First-principles data

Formula, Symmetry, System, Method, Remark, Result, measured
yttrium monoaluminate, Cm, -, GGA-PBE, -, ΔEf -3.07 eV per atom, "YAlO3 (perovskite, Pnma): formation enthalpy = -1813.4 kJ/mol (298 K)"
W3TiSe5Te3, Pm, -, PBE+D3(BJ), -, average DOS within approximately ±0.4 eV of the Fermi level 0.401 states/eV per atom, -
SnSiO4, F-43m, -, r²SCAN, -, ΔEf -2.19 eV per atom, -
TiPtSi, F-43m, -, GGA-PBE, -, ΔEf -0.95 eV per atom, -
HgNbSeS2, -, atomically thin sheet, GGA-PBE, -, VBM depth below vacuum 5.97 eV, -
CuSbTe2, R3m, -, LAK, -, average DOS within approximately ±0.2 eV of the Fermi level 0.302 states/eV per atom; mean Fermi speed 3.725 10⁵ m/s, -
MgZn3O4, Cm, +3% biaxial strain in the (001) plane, PW91, -, electron effective mass 0.20 m_0, -
Pt3Cu, Pmmm, at 5 GPa, GGA-PBE, without LO-TO splitting, highest-frequency Γ mode without LO–TO splitting 202 1/cm, -